Calculated properties

gas-phase abstraction Al(CH3CH(CH3)O)(CH3)2 + CH3 → Al(CH3CH(CH2)O)(CH3)2 + CH4
functional: ωB97X-D3(BJ)
net atomic charge of Al in the first product by Hirshfeld partitioning: 0.60 e
interatomic distance R(C-H) of the newly created bond in the second product: 1.10 Å
C-H Mayer BO (bond formed, product 2): 1.00
Hirshfeld (stockholder) charge on the second product's C atom: -0.17 e

gas-phase abstraction Al(CH3CH(CH3)O)(CH3)2 + CH3 → Al(CH3C(CH3)O)(CH3)2 + CH4
functional: ωB97X-D3(BJ)
net atomic charge of Al in the first product by Hirshfeld partitioning: 0.62 e
interatomic distance R(C-H) of the newly created bond in the second product: 1.10 Å
C-H Mayer BO (bond formed, product 2): 1.00
Hirshfeld (stockholder) charge on the second product's C atom: -0.17 e

abstraction AlF3(g) + SiCl3(g) → AlF2(g) + SiCl3F(g)
functional: ωB97X-D3(BJ)
net atomic charge of Al in the first product by Hirshfeld partitioning: 0.60 e
interatomic distance R(Si-F) of the newly created bond in the second product: 1.58 Å
Si-F Mayer BO (bond formed, product 2): 1.18
Hirshfeld (stockholder) charge on the second product's Si atom: 0.42 e

the gas-phase abstraction AlCl3 + SiCl3 → AlCl2 + SiCl4
functional: ωB97X-D3(BJ)
net atomic charge of Al in the first product by Hirshfeld partitioning: 0.41 e
interatomic distance R(Si-Cl) of the newly created bond in the second product: 2.02 Å
Si-Cl Mayer BO (bond formed, product 2): 1.25
Hirshfeld (stockholder) charge on the second product's Si atom: 0.34 e